First-principles data

Al2AsSb in R3m, #160 (biaxial ε∥ = -0.8%, (0001) plane) was studied in PBE+D3, where its volume equals 26.0 Å³ per atom.